* amorphous InGaZnO4 of low density (5.24 g/cm³), O atom (bonded to 2 In, 1 Ga and 1 Zn at 1.83 to 2.63 Å), defect-free, quenched sample 2: LAK on r²SCAN geometries (remark: such values missed their lab check; a learned potential made the glass) oxygen-17 quadrupolar coupling C_Q 3.97 MHz